Within PBEsol+DMFT, CuNi (P6_3/mmc) is found to have a maximum long-time d-shell magnetic moment in the paramagnetic phase of 0.250 μB and a largest instantaneous d-shell moment m_inst of 1.001 μB. Within PBEsol+DMFT, a nickel substitutional on silicon (site 5 of 5) in SiC (P3m1) (on 1 of 35 sublattice sites) is found to have a maximum long-time d-shell magnetic moment in the paramagnetic phase of 0.387 μB and a largest instantaneous d-shell moment m_inst of 1.079 μB. Within PBEsol+DMFT, a neutral vacancy on the germanium sublattice (10-fold site) in ordered TiSi0.5Ge1.5 (C222) (supercell size: 36 atoms) is found to have a maximum long-time d-shell magnetic moment in the paramagnetic phase of 0.130 μB and a largest instantaneous d-shell moment m_inst of 1.643 μB. Within PBEsol+DMFT, a free-standing 2D crystal of SbVS4 (C2/m) (layer count 2) is found to have a maximum long-time d-shell magnetic moment in the paramagnetic phase of 1.566 μB, a largest instantaneous d-shell moment m_inst of 2.175 μB and a mass enhancement m*/m of 3.385. Within PBEsol+DMFT, AlWNb6 (Pm-3) is found to have a maximum long-time d-shell magnetic moment in the paramagnetic phase of 0.050 μB and a largest instantaneous d-shell moment m_inst of 1.736 μB. Within PBEsol+DMFT, Fe3Sr2BaO9 (P-3m1) is found to have a maximum long-time d-shell magnetic moment in the paramagnetic phase of 3.759 μB and a largest instantaneous d-shell moment m_inst of 3.921 μB. Within PBEsol+DMFT, the (11-20) surface of RhNi2Te6 (P-31m) (6.7 Å film) is found to have a maximum long-time d-shell magnetic moment in the paramagnetic phase of 0.131 μB, a largest instantaneous d-shell moment m_inst of 1.163 μB and a mass enhancement m*/m of 1.190. MnPd3PtZn3 (Pmmm) was studied in PBEsol+DMFT, where its maximum long-time d-shell magnetic moment in the paramagnetic phase equals 3.979 μB and its largest instantaneous d-shell moment m_inst equals 4.065 μB. Within PBEsol+DMFT, a tantalum substitutional on niobium in NiCo4Nb (F-43m) (on 1 of 4 sublattice sites) is found to have a maximum long-time d-shell magnetic moment in the paramagnetic phase of 0.510 μB and a largest instantaneous d-shell moment m_inst of 1.754 μB. Cu4NiCo3 (Fmm2) was studied in PBEsol+DMFT, where its maximum long-time d-shell magnetic moment in the paramagnetic phase equals 1.237 μB, its largest instantaneous d-shell moment m_inst equals 1.703 μB and its mass enhancement m*/m equals 3.260. A neutral native manganese interstitial in Sn4Mn (Fmmm) (supercell size: 30 atoms) was studied in PBEsol+DMFT, where its maximum long-time d-shell magnetic moment in the paramagnetic phase equals 2.687 μB and its largest instantaneous d-shell moment m_inst equals 3.056 μB. A titanium substitutional on calcium in Al2Ca2O5 (Ima2) (on 1 of 8 sublattice sites) was studied in PBEsol+DMFT, where its maximum long-time d-shell magnetic moment in the paramagnetic phase equals 1.926 μB and its largest instantaneous d-shell moment m_inst equals 2.037 μB. An antimony substitutional on tantalum in RuTaBa2O6 (Fm-3m) (on 1 of 4 sublattice sites) was studied in PBEsol+DMFT, where its maximum long-time d-shell magnetic moment in the paramagnetic phase equals 0.893 μB and its largest instantaneous d-shell moment m_inst equals 1.377 μB. RhRuTi2 (Fm-3m) was studied in PBEsol+DMFT, where its maximum long-time d-shell magnetic moment in the paramagnetic phase equals 0.131 μB and its largest instantaneous d-shell moment m_inst equals 1.573 μB. Within PBEsol+DMFT, a neutral vacancy on the gallium sublattice in Ga2MnSbO8 (Cmmm) (supercell size: 24 atoms) is found to have a maximum long-time d-shell magnetic moment in the paramagnetic phase of 1.157 μB and a largest instantaneous d-shell moment m_inst of 2.136 μB. A mercury substitutional on lithium in CrLi2O2F (P-3m1) (on 1 of 8 sublattice sites) was studied in PBEsol+DMFT (remark: not the ground state), where its maximum long-time d-shell magnetic moment in the paramagnetic phase equals 2.982 μB and its largest instantaneous d-shell moment m_inst equals 3.139 μB. Within PBEsol+DMFT, Pd9Fe2Mg (P4/mmm) is found to have a maximum long-time d-shell magnetic moment in the paramagnetic phase of 2.974 μB and a largest instantaneous d-shell moment m_inst of 3.082 μB. Within PBEsol+DMFT, Ti substituting for Hf (site 2 of 2) in Hf5NbN6 (R32) (1 in 20) is found to have a maximum long-time d-shell magnetic moment in the paramagnetic phase of 0.086 μB and a largest instantaneous d-shell moment m_inst of 1.592 μB. Al3W6Nb2Ta (Immm) was studied in PBEsol+DMFT, where its maximum long-time d-shell magnetic moment in the paramagnetic phase equals 0.033 μB, its largest instantaneous d-shell moment m_inst equals 1.616 μB and its mass enhancement m*/m equals 1.003. NiCo3Se8 (C2/m) was studied in PBEsol+DMFT, where its maximum long-time d-shell magnetic moment in the paramagnetic phase equals 0.106 μB, its largest instantaneous d-shell moment m_inst equals 1.360 μB and its mass enhancement m*/m equals 1.129. Al2CoPd6 (Fmmm) was studied in PBEsol+DMFT, where its maximum long-time d-shell magnetic moment in the paramagnetic phase equals 1.889 μB and its largest instantaneous d-shell moment m_inst equals 1.981 μB. Mg2FeCo3 (R-3m) was studied in PBEsol+DMFT, where its maximum long-time d-shell magnetic moment in the paramagnetic phase equals 1.833 μB and its largest instantaneous d-shell moment m_inst equals 2.311 μB. Within PBEsol+DMFT, the (110) surface of AuNiSb (F-43m) (8.5 Å film) is found to have a maximum long-time d-shell magnetic moment in the paramagnetic phase of 0.118 μB, a largest instantaneous d-shell moment m_inst of 0.974 μB and a mass enhancement m*/m of 1.296. Within PBEsol+DMFT, Cr2C (R-3m) is found to have a maximum long-time d-shell magnetic moment in the paramagnetic phase of 0.253 μB and a largest instantaneous d-shell moment m_inst of 1.944 μB. A copper substitutional on nickel (site 2 of 3) in Ni6Sb (P4/mmm) (on 1 of 24 sublattice sites) was studied in PBEsol+DMFT, where its maximum long-time d-shell magnetic moment in the paramagnetic phase equals 0.324 μB and its largest instantaneous d-shell moment m_inst equals 1.034 μB. Within PBEsol+DMFT, a titanium substitutional on aluminum in chalcopyrite AlAgTe2 (on 1 of 8 sublattice sites) is found to have a maximum long-time d-shell magnetic moment in the paramagnetic phase of 1.105 μB and a largest instantaneous d-shell moment m_inst of 1.655 μB. Within PBEsol+DMFT, a neutral Fe-on-Ni antisite in Zr2Fe3Ni (R-3m) (24-atom cell) (remark: not the ground state) is found to have a maximum long-time d-shell magnetic moment in the paramagnetic phase of 0.754 μB and a largest instantaneous d-shell moment m_inst of 1.944 μB. A manganese substitutional on titanium (site 1 of 2) in AlZn2PdPt2Ti3 (Amm2) (x_Mn = 16.7%) was studied in PBEsol+DMFT, where its maximum long-time d-shell magnetic moment in the paramagnetic phase equals 3.492 μB and its largest instantaneous d-shell moment m_inst equals 3.648 μB. Within PBEsol+DMFT, a neutral Sc vacancy in Sc2Co6B (Fm-3m) (36-atom cell) is found to have a maximum long-time d-shell magnetic moment in the paramagnetic phase of 0.438 μB and a largest instantaneous d-shell moment m_inst of 1.486 μB. Within PBEsol+DMFT, ordered Hf0.5Zr0.5TiGe (Fmm2) is found to have a maximum long-time d-shell magnetic moment in the paramagnetic phase of 0.311 μB, a largest instantaneous d-shell moment m_inst of 1.664 μB and a mass enhancement m*/m of 1.256. Within PBEsol+DMFT, N substituting for O (site 2 of 4) in FeNbO4 (C2/m) (1 in 24) (remark: not the ground state) is found to have a maximum long-time d-shell magnetic moment in the paramagnetic phase of 4.689 μB and a largest instantaneous d-shell moment m_inst of 4.718 μB. SnMn2S6 (C2/m) was studied in PBEsol+DMFT, where its maximum long-time d-shell magnetic moment in the paramagnetic phase equals 3.222 μB and its largest instantaneous d-shell moment m_inst equals 3.448 μB.